Simulation summary

Compound	Case	Theory	Remark	+1/0 CTL referenced to the 4H-SiC VBM [eV]	0/-1 CTL referenced to the 4H-SiC VBM [eV]	0/-2 CTL referenced to the 4H-SiC VBM [eV]	-1/-2 CTL referenced to the 4H-SiC VBM [eV]
C_Si near the interface of 4H-SiC(11-20) capped with nitrided SiO2	2.3 Å into the 4H-SiC from interface 1	DFT-r2SCAN	one site in one model; one charge is only metastable; the same calculation in HSE06 missed its lab check	-0.49	2.80	2.90	3.00